First-principles data

| Formula | Space group | System | experiment | Functional | Formation enthalpy [eV per atom] |
|---|---|---|---|---|---|
| hexagonal V2ZnN | P63/mmc | spin polarization neglected | - | DFT-r2SCAN | -0.75 |
| BiCuNi2O6 | R3 | - | - | r2SCAN+U+rVV10 | -1.01 |
| bornhardtite (tricobalt tetraselenide) | - | - | Co0.75Se (alloy, γ): formation enthalpy -54.5 kJ/mol (298.15 K, recalculated from 700 K with estimated heat capacity, electrochemical cell EMF) | DFT-r2SCAN | -0.34 |
| trigonal AlSi | P-3 | - | - | DFT-r2SCAN | 0.08 |
| trigonal Cu3Ga2Sb3 | P3 | - | - | r2SCAN+rVV10 | -0.08 |
| monoclinic InTi3N5 | Pm | - | - | DFT-r2SCAN | -1.27 |
| triclinic Pd13As2 | P-1 | - | - | DFT-r2SCAN | -0.18 |
| trigonal CoRhBi2 | P-3m1 | - | - | OFR2 | 0.04 |
| monoclinic Cs4VS5 | C2/m | - | - | DFT-r2SCAN | -1.35 |
| cubic Nb3Al2C | P4132 | - | - | DFT-r2SCAN | -0.56 |
| tetragonal ordered CuSe0.2S0.8 | I4/mmm | - | - | r2SCAN+rVV10 | -0.18 |
| tetragonal CuGaGeP3 | I-42d | - | - | r2SCAN+rVV10 | -0.20 |
| triclinic Sr2AlSbO5 | P-1 | - | - | DFT-r2SCAN | -2.76 |
| monoclinic Ti2VO6 | P21 | - | - | r2SCAN+U | -3.01 |
| trigonal K3Mg3Al5Ir4O24 | P312 | - | - | r2SCAN+rVV10 | -1.97 |
| NbGe6 | P-1 | - | - | DFT-r2SCAN | -0.03 |
| Li4O | P-3m1 | - | - | DFT-r2SCAN | -1.17 |
| orthorhombic CdGaSbSe | Pmn21 | - | - | r2SCAN+rVV10 | -0.45 |
| tetragonal Mn2BeSi3 | P4mm | - | - | DFT-r2SCAN | -0.27 |
| rhombohedral CaMg7V6O14 | R-3 | - | - | r2SCAN+U | -2.66 |
| defect pyrochlore TlTaO3 | - | - | - | DFT-r2SCAN | -2.48 |
| LaCu3O2(CO3) | P-1 | - | - | r2SCAN+rVV10 | -1.68 |
| tetragonal BaSrCa2Re4O12 | P42mc | - | - | DFT-HSE06 | -2.13 |
| orthorhombic Ca3RhBi3 | Immm | - | - | r2SCAN+rVV10 | -0.81 |